Calculated properties

compound & space group & system & method & remark & result \\
\hline
amorphous Al2O3 on monolayer MoS2 & - & O atom (bonded to 2 Al at 1.71 to 1.72 Å with an angle of 116°; 0.0 Å from the defect's centre; 1.1 Å into the amorphous Al2O3 from the interface) at an O dangling bond (backed by two Al) (charge -1; 1.1 Å into the amorphous Al2O3 from the interface) in a stack & PBEsol ΔSCF on HSE06+D3(BJ) geometries & atoms' shifts narrowly missed their lab check; one small model of the interface; includes a wider rearrangement of the stack; not converged with the cell's size & core-level O 1s binding-energy shift (relative to the same atom without the defect) -2.68 eV; initial-state part of the O 1s shift (relative to the same atom without the defect) -2.14 eV \\
bare GaN(10-10) & - & O atom (in C4H10AlO; bonded to C and Al, and to Ga of the surface) of reacted AlMe2(OiPr) (split into C4H10AlO (on Ga and N) and CH3 (on Ga)), coverage 1.01 per nm² & PBEsol ΔSCF on r2SCAN+rVV10 geometries & not checked against measurements; other products may be lower & core-level O 1s binding-energy shift (relative to O bonded to C and Al in gaseous AlMe2(OiPr)) 0.17 eV \\
a-InGaZnO (In:Ga:Zn = 4:1:1) & - & O atom (of a hydroxyl; neighbours In at 2.21 Å (which has 6 O), In at 2.25 Å (6 O), In at 2.30 Å (6 O); H at 1.018 Å; 1.02 Å from the defect) at interstitial H (charge +1; as a hydroxyl; nearest metals In at 2.5 Å, In at 2.6 Å, In at 2.6 Å, In at 2.7 Å and Ga at 2.8 Å) & r2SCAN ΔSCF & a learned potential made the glass; without the cell's charged background, about 0.2 eV higher per unit of positive charge & core-level O 1s binding-energy shift (relative to its element's mean in the defect-free film) 1.55 eV \\
monoclinic HfO2(001) on amorphous SiO2 & - & O atom (bonded to 2 Si at 1.62 to 1.66 Å with an angle of 118°; 5.2 Å from the defect's centre; 1.2 Å into the amorphous SiO2 from the interface) at an O vacancy (charge -1; spin moment 1 μB; 2.5 Å into the monoclinic HfO2 from the interface) in a stack & r2SCAN ΔSCF on HSE06 geometries & atoms' shifts narrowly missed their lab check; one small model of the interface; the mean of any spin-split line & core-level O 1s binding-energy shift (relative to the same atom without the defect) -0.26 eV \\
a-InGaZnO (In:Ga:Zn = 5:1:6) & - & O atom (of those within 4 Å) whose 1s level changes most at an O vacancy (charge 0) & HSE06 ΔSCF on r2SCAN geometries & not checked against measurements; a learned potential made the glass; some sites may ionize in a larger cell; some sites include a lasting rearrangement of the glass & core-level O 1s binding-energy shift (relative to its element's mean in the defect-free film, mean over 26 sites) 0.12 eV; core-level O 1s binding-energy shift (relative to its element's mean in the defect-free film, lowest of 26 sites) -1.34 eV; core-level O 1s binding-energy shift (relative to its element's mean in the defect-free film, highest of 26 sites) 0.91 eV; scatter (1σ) of the core-level O 1s binding-energy shift (over 26 sites) 0.47 eV; core-level O 1s binding-energy shift (relative to its element's mean in the defect-free film, mean over the 3 sites where it's bonded to 1 Ga and 3 Zn) 0.44 eV; core-level O 1s binding-energy shift (relative to its element's mean in the defect-free film, mean over the 3 sites where it's bonded to 2 In, 1 Ga and 1 Zn) 0.38 eV \\
hydroxylated hexagonal La$_2$O$_3$(0001) surface at a coverage of 10.0 OH nm⁻² & - & surface O atom (bonded to 2 H and 2 La; donating an H bond to O; 0.1 Å above the adsorbate-free surface's top heavy atom) beside reacted SiMe3Cl (split into C3H9Si (on O) and Cl (on La)), surface coverage 0.83 nm⁻² & PBEsol ΔSCF on r2SCAN+rVV10 geometries & its lab check passed, but had no case like this; one of several forms of this termination; the surface is metastable, as it has a lower form; the substrate's O line converged slowly; other products may be lower; a little less sure, as it converged slowly & core-level O 1s binding-energy shift (relative to the substrate's own line) 4.35 eV \\
a-InGaZnO (In:Ga:Zn = 2:1:2) & - & O atom (of those within 4 Å) whose 1s level changes most at an O vacancy (charge 0) & r2SCAN ΔSCF & not checked against measurements; a learned potential made the glass; some sites may ionize in a larger cell; some sites include a lasting rearrangement of the glass & core-level O 1s binding-energy shift (relative to its element's mean in the defect-free film, mean over 27 sites) 0.00 eV; core-level O 1s binding-energy shift (relative to its element's mean in the defect-free film, lowest of 27 sites) -0.49 eV; core-level O 1s binding-energy shift (relative to its element's mean in the defect-free film, highest of 27 sites) 0.49 eV; scatter (1σ) of the core-level O 1s binding-energy shift (over 27 sites) 0.26 eV; core-level O 1s binding-energy shift (relative to its element's mean in the defect-free film, mean over the 5 sites where it's bonded to 2 In, 1 Ga and 1 Zn) 0.05 eV \\
tetragonal SrTiO$_3$ & I4/mcm, #140 & Hg dopant on a Ti site ($\mathrm{Hg_{Ti}}$), charge -2, atom: O with 1 Ti at 1.80 Å, 1 Hg at 2.23 Å and 3 Sr at 2.49 to 2.91 Å, 2.2 Å from the defect & HSE06 ΔSCF on r2SCAN geometries & such values missed their lab check & core-level O 1s binding-energy shift (relative to the same site in the perfect crystal) -0.21 eV; core-level O 1s binding-energy shift (relative to the mean over O's sites in the perfect crystal) -0.20 eV \\
a-Al$_2$O$_3$/a-InGaZn$_4$O$_7$ stack & - & O atom (bonded to 1 H at 0.97 Å and 2 Al at 1.83 to 1.91 Å; bonded to the added H; 2.6 Å into the amorphous Al2O3 from the interface) at an O vacancy with added 2 H (charge +2; 1.2 Å into the amorphous Al2O3 from the interface) in a stack & PBEsol ΔSCF on HSE06 geometries & atoms' shifts narrowly missed their lab check; one small model of the interface; includes a wider rearrangement of the stack & core-level O 1s binding-energy shift (relative to the mean line inside the amorphous Al2O3 without the defect) 1.83 eV; initial-state part of the O 1s shift (relative to the mean line inside the amorphous Al2O3 without the defect) 1.50 eV; final-state (screening) part of the O 1s shift (relative to the mean line inside the amorphous Al2O3 without the defect) 0.33 eV \\
gallium zinc oxide (amorphous, 1 Ga per 5 Zn) & - & O atom (neighbours Ga at 1.85 Å (which has 4 O), Zn at 1.93 Å (4 O), Zn at 2.08 Å (4 O); 2.67 Å from the defect) at interstitial H (charge -1; as H on metal; nearest metals Zn at 1.6 Å, Zn at 1.7 Å, Zn at 2.8 Å, Zn at 3.1 Å and Zn at 3.2 Å) & r2SCAN ΔSCF & not checked against measurements; a learned potential made the glass; usually not the lowest form at this charge; includes a lasting rearrangement of the glass; without the cell's charged background, about 0.2 eV higher per unit of positive charge & core-level O 1s binding-energy shift (relative to its element's mean in the defect-free film) -0.27 eV \\
indium gallium oxide (amorphous, 2 In per 1 Ga) & - & O atom (neighbours Ga at 1.85 Å (which has 4 O), In at 2.08 Å (4 O), In at 2.16 Å (6 O)), quenched structure 6, no defects & r2SCAN ΔSCF & not checked against measurements; a learned potential made the glass & core-level O 1s binding-energy shift (relative to its element's mean in the defect-free film) 0.21 eV \\
amorphous Ga-Zn oxide (Ga:Zn = 2:1) & - & O atom (of a hydroxyl; neighbours Ga at 1.86 Å (which has 3 O), Zn at 2.05 Å (4 O); H at 1.005 Å; 1.01 Å from the defect) at an O vacancy holding two H (charge +2; as one H on metal and a hydroxyl; the missing O was bonded to 2 Ga and 2 Zn; nearest metals Ga at 1.7 Å, Ga at 2.3 Å, Zn at 2.4 Å, Zn at 2.5 Å and Ga at 3.5 Å) & LAK ΔSCF on r2SCAN geometries & a learned potential made the glass; without the cell's charged background, about 0.2 eV higher per unit of positive charge & core-level O 1s binding-energy shift (relative to its element's mean in the defect-free film) 0.78 eV \\
F/a-Al$_2$O$_3$ at 7.2 F atoms nm⁻² & - & O atom (bonded to H and O; donating an H bond to F) of intact adsorbed H2O2, surface coverage 0.90 nm⁻² & r2SCAN ΔSCF on r2SCAN+rVV10 geometries & not checked against measurements; one small patch, and a learned potential made the glass; the surface is metastable, as it has a lower form; a bond of the surface opens; less sure, as electrons probably drifted into a level that the hole pulls down & core-level O 1s binding-energy shift (relative to O bonded to H and O in gaseous H2O2) 0.28 eV; final-state (screening) part of the O 1s shift (relative to O bonded to H and O in gaseous H2O2) -1.32 eV \\
amorphous In-Ga-Zn oxide (In:Ga:Zn = 1:3:6) & - & O atom (of a hydroxyl; neighbours Zn at 2.01 Å (which has 4 O), Zn at 2.01 Å (4 O), Ga at 2.03 Å (5 O); H at 0.997 Å; 1.0 Å from the defect) at interstitial H (charge +1; as a hydroxyl; nearest metals Zn at 2.3 Å, Zn at 2.4 Å, Ga at 2.5 Å, Zn at 2.6 Å and Ga at 2.7 Å) & r2SCAN ΔSCF & a learned potential made the glass; without the cell's charged background, about 0.2 eV higher per unit of positive charge & core-level O 1s binding-energy shift (relative to its element's mean in the defect-free film) 1.02 eV \\
a-Al$_2$O$_3$/a-InGa$_3$Zn$_2$O$_8$ stack & - & O atom (bonded to 2 Al at 1.76 to 1.86 Å and 1 Ga at 1.83 Å; 3.3 Å from the defect's centre; 0.1 Å into the amorphous Al2O3 from the interface) at an O vacancy with added NH (charge 0; 0.6 Å into the amorphous Al2O3 from the interface) in a stack & HSE06 ΔSCF & atoms' shifts narrowly missed their lab check; one small model of the interface; includes a wider rearrangement of the stack & core-level O 1s binding-energy shift (relative to the same atom without the defect) 0.48 eV \\
SiO$_2$/Si(001) under 1.5% biaxial compressive strain & - & O atom (bonded to 2 Si at 1.65 to 1.68 Å with an angle of 137°; 2.9 Å from the defect's centre; 0.5 Å into the Si from the interface) at a Si vacancy (charge 0; 2.1 Å into the Si from the interface) in a stack & r2SCAN ΔSCF on HSE06 geometries & atoms' shifts narrowly missed their lab check; one small model of the interface & core-level O 1s binding-energy shift (relative to the same atom without the defect) -0.24 eV \\
amorphous HfO2 on amorphous Al2O3 & - & O atom (bonded to 1 H at 1.01 Å, 1 Al at 1.84 Å and 1 Hf at 2.09 Å; bonded to the added H; 0.4 Å into the amorphous HfO2 from the interface) at interstitial H (charge +1; 0.6 Å into the amorphous HfO2 from the interface) in a stack & PBEsol ΔSCF on HSE06 geometries & atoms' shifts narrowly missed their lab check; one small model of the interface; includes a wider rearrangement of the stack & core-level O 1s binding-energy shift (relative to the mean line inside the amorphous HfO2 without the defect) 1.95 eV; initial-state part of the O 1s shift (relative to the mean line inside the amorphous HfO2 without the defect) 1.03 eV; final-state (screening) part of the O 1s shift (relative to the mean line inside the amorphous HfO2 without the defect) 0.92 eV \\
HfO2/SiO2 on Si(001) & - & O atom (bonded to 1 Si at 1.61 Å and 2 Hf at 2.15 to 2.32 Å; 3.3 Å from the defect's centre; 0.4 Å into the amorphous HfO2 from the SiO2/HfO2 interface nearest the channel's lower face) at Si on Hf's site (charge 0; 1.9 Å into the amorphous HfO2 from the SiO2/HfO2 interface nearest the channel's lower face) in a stack & r2SCAN ΔSCF on HSE06 geometries & atoms' shifts narrowly missed their lab check; one small model of the interface; includes a wider rearrangement of the stack & core-level O 1s binding-energy shift (relative to the same atom without the defect) -0.80 eV \\
baddeleyite-type HfO$_2$ & - & Nb–Sc complex ($\mathrm{Nb_{Hf}}$–$\mathrm{Sc_{Hf}}$), charge 0, atom: O with 1 Nb at 1.88 Å, 1 Sc at 2.16 Å and 1 Hf at 2.19 Å, 1.9 Å from the defect & HSE06 ΔSCF on r2SCAN geometries & such values missed their lab check & core-level O 1s binding-energy shift (relative to the same site in the perfect crystal) 0.38 eV; core-level O 1s binding-energy shift (relative to the mean over O's sites in the perfect crystal) 0.12 eV \\
Al$_2$O$_3$/4H-SiC(0001) & - & O atom (bonded to 3 Al at 1.78 to 1.89 Å; 3.2 Å from the defect's centre; 2.8 Å into the amorphous Al2O3 from the interface at the Si face (0001) of 4H-SiC) at an O vacancy (charge 0; 2.9 Å into the amorphous Al2O3 from the interface at the Si face (0001) of 4H-SiC) in a stack & HSE06 ΔSCF & atoms' shifts narrowly missed their lab check; one small model of the interface & core-level O 1s binding-energy shift (relative to the same atom without the defect) 0.24 eV \\
a-HfO$_2$/a-InGa$_3$Zn$_2$O$_8$ stack & - & O atom (bonded to 1 Ga at 2.00 Å and 3 Hf at 2.10 to 2.31 Å; 2.4 Å from the defect's centre; 1.5 Å into the amorphous HfO2 from the interface) at an O vacancy (charge 0; 2.0 Å into the amorphous HfO2 from the interface) in a stack & HSE06 ΔSCF & atoms' shifts narrowly missed their lab check; one small model of the interface; this charge may be bound only by the small cell & core-level O 1s binding-energy shift (relative to the same atom without the defect) -0.06 eV \\
a-InGaZnO (In:Ga:Zn = 1:4:1) & - & O atom (of a hydroxyl; neighbours In at 2.08 Å (which has 5 O), Ga at 2.13 Å (5 O), In at 2.36 Å (6 O); H at 0.965 Å; 0.97 Å from the defect) at interstitial H (charge -1; as a hydroxyl; nearest metals Ga at 2.5 Å, Ga at 2.7 Å, In at 2.7 Å, In at 2.7 Å and Zn at 2.8 Å) & HSE06 ΔSCF on r2SCAN geometries & a learned potential made the glass; metals trap two of the electrons, and in HSE06 such forms are almost never as stable as charge +1; includes a lasting rearrangement of the glass; without the cell's charged background, about 0.2 eV higher per unit of positive charge & core-level O 1s binding-energy shift (relative to its element's mean in the defect-free film) 1.28 eV \\
amorphous In-Ga-Zn oxide (In:Ga:Zn = 3:1:1) & - & O atom (neighbours In at 2.14 Å (which has 4 O), In at 2.14 Å (4 O), In at 2.17 Å (6 O), Zn at 2.19 Å (4 O); 1.96 Å from the defect) at an O vacancy holding one H (charge -1; as H on metal; the missing O was bonded to 3 In and 1 Zn; nearest metals In at 2.0 Å, Zn at 2.2 Å, In at 2.3 Å, In at 2.3 Å and Ga at 3.0 Å) & r2SCAN ΔSCF & not checked against measurements; a learned potential made the glass; it may ionize in a larger cell; metals trap two of the electrons, and in HSE06 such forms are almost never as stable as charge +1; includes a lasting rearrangement of the glass; without the cell's charged background, about 0.2 eV higher per unit of positive charge & core-level O 1s binding-energy shift (relative to its element's mean in the defect-free film) -0.31 eV \\
amorphous Al$_2$O$_3$ layer on a bixbyite-structured In$_2$O$_3$(001) substrate & - & O atom (bonded to 1 H at 0.98 Å and 2 Al at 1.84 to 1.90 Å; bonded to the added H; 1.7 Å into the amorphous Al2O3 from the interface) at W on In's site with added H (charge +3; spin moment 1 μB; at the interface) in a stack & r2SCAN ΔSCF on HSE06 geometries & atoms' shifts narrowly missed their lab check; one small model of the interface; the mean of any spin-split line; includes a wider rearrangement of the stack & core-level O 1s binding-energy shift (relative to the same atom without the defect) 2.97 eV \\
Al2SiO5 on GaN(0001) & - & O atom (bonded to 1 Si at 1.56 Å and 1 Al at 1.73 Å with an angle of 163°; 3.3 Å from the defect's centre; 2.7 Å into the amorphous Al2SiO5 from the interface at the Ga face (0001) of GaN) at a Ga dangling bond (backed by three N) with added F (charge 0; 0.2 Å into the GaN from the interface at the Ga face (0001) of GaN) in a stack & HSE06 ΔSCF & atoms' shifts narrowly missed their lab check; one small model of the interface & core-level O 1s binding-energy shift (relative to the same atom without the defect) -0.23 eV \\
amorphous In-Ga-Zn oxide (In:Ga:Zn = 1:3:2) & - & O atom (neighbours Zn at 1.99 Å (which has 4 O), Zn at 2.03 Å (4 O), In at 2.11 Å (5 O), In at 2.12 Å (5 O); 2.42 Å from the defect) at interstitial H (charge -1; as H on metal; nearest metals Zn at 1.8 Å, In at 2.0 Å, Zn at 2.6 Å, Ga at 2.8 Å and Ga at 2.9 Å) & r2SCAN ΔSCF & not checked against measurements; a learned potential made the glass; usually not the lowest form at this charge; without the cell's charged background, about 0.2 eV higher per unit of positive charge & core-level O 1s binding-energy shift (relative to its element's mean in the defect-free film) -0.83 eV \\
amorphous HfO$_2$ sandwiched between Ti$_3$AlC(001) electrodes & - & O atom (bonded to 1 Ti at 2.01 Å and 2 Hf at 2.02 to 2.16 Å; 2.8 Å from the defect's centre; 2.2 Å into the amorphous HfO2 from the electrode's outer plane) at C on O's site (0.4 Å outside the electrode's outer plane) in a stack & PBEsol ΔSCF on r2SCAN geometries & atoms' shifts narrowly missed their lab check; one small model of the interface; includes a wider rearrangement of the stack; atoms move off their sites; the stack's own moments are left out; the shift's zero is unsure by a few tenths of an eV & core-level O 1s binding-energy shift (relative to the mean line 3 to 5.5 Å from the metal in the amorphous HfO2 without the defect) -0.58 eV; initial-state part of the O 1s shift (relative to the mean line 3 to 5.5 Å from the metal in the amorphous HfO2 without the defect) -0.19 eV; final-state (screening) part of the O 1s shift (relative to the mean line 3 to 5.5 Å from the metal in the amorphous HfO2 without the defect) -0.39 eV \\
bixbyite In$_2$O$_3$ & - & Ga–Mo complex ($\mathrm{Ga_{In}}$–$\mathrm{Mo_{In}}$), charge +3, on the In site with 6 O at 2.13 to 2.23 Å, atom: O with 1 Mo at 1.81 Å and 2 In at 2.30 to 2.39 Å, 1.8 Å from the defect & r2SCAN ΔSCF & such values missed their lab check & core-level O 1s binding-energy shift (relative to the perfect crystal) 1.79 eV; initial-state part of the O 1s shift (relative to the perfect crystal) 2.16 eV; final-state (screening) part of the O 1s shift (relative to the perfect crystal) -0.37 eV \\
HfO$_2$/Si(001) & - & O atom (bonded to 1 Si at 1.64 Å and 1 Hf at 2.07 Å with an angle of 136°; 4.1 Å from the defect's centre; 0.9 Å into the amorphous HfO2 from the interface) at a Si dangling bond (backed by two Si and one O) with added OH (charge 0; 0.4 Å into the amorphous HfO2 from the interface) in a stack & r2SCAN ΔSCF on HSE06 geometries & atoms' shifts narrowly missed their lab check; one small model of the interface & core-level O 1s binding-energy shift (relative to the mean line inside the amorphous HfO2 without the defect) 0.41 eV \\
Mo(110), with half a layer of O in threefold hollows (2×1) & - & O atom (bonded to C, and to 2 Mo of the surface; one of 2 alike) of intact adsorbed tricarbonyl(1,3-cyclohexadiene)ruthenium, coverage 0.89 per nm² & r2SCAN ΔSCF on r2SCAN+rVV10 geometries & not checked against measurements; a bond of the surface opens & core-level O 1s binding-energy shift (relative to O bonded to C in gaseous Ru(chd)(CO)3, after adding the adsorbate-free surface's work function) -2.63 eV; initial-state part of the O 1s shift (relative to O bonded to C in gaseous Ru(chd)(CO)3, after adding the adsorbate-free surface's work function) 0.40 eV; final-state (screening) part of the O 1s shift (relative to O bonded to C in gaseous Ru(chd)(CO)3, after adding the adsorbate-free surface's work function) -3.03 eV \\
a-InGaZnO (In:Ga:Zn = 3:2:1) & - & O atom (neighbours In at 2.06 Å (which has 5 O), In at 2.07 Å (5 O), In at 2.08 Å (6 O); 2.41 Å from the defect) at an O vacancy (charge +2; the missing O was bonded to 4 In; nearest metals In at 2.4 Å, In at 2.4 Å, In at 2.6 Å, In at 2.7 Å and Ga at 3.3 Å) & r2SCAN ΔSCF & not checked against measurements; a learned potential made the glass; includes a lasting rearrangement of the glass; without the cell's charged background, about 0.2 eV higher per unit of positive charge & core-level O 1s binding-energy shift (relative to its element's mean in the defect-free film) -0.27 eV \\
bare (111)-oriented gold surface & - & O atom (in ClMoO2; bonded to Mo; one of 2 alike) of the adsorbed product of the step MoO2Cl2 → MoO2Cl* + Cl*, surface coverage 0.86 nm⁻² & RPBE ΔSCF on r2SCAN+rVV10 geometries & not checked against measurements; the real surface's full reconstruction is left out; the product may have lower forms & core-level O 1s binding-energy shift (relative to O bonded to Mo in gaseous MoO2Cl2, after adding the adsorbate-free surface's work function) -3.51 eV \\